DFT results

calcium–molybdenum neutral-atom pair in isolation, lowest electronic state found, spin-unrestricted / scalar-relativistic CCSD(T) (remark: unlike r2SCAN's) / net number of unpaired electrons at 1.3 Å: 2 / net number of unpaired electrons at 1.4 Å: 2 / net number of unpaired electrons at 1.5 Å: 2 / net number of unpaired electrons at 1.6 Å: 2 / net number of unpaired electrons at 2.4 Å: 6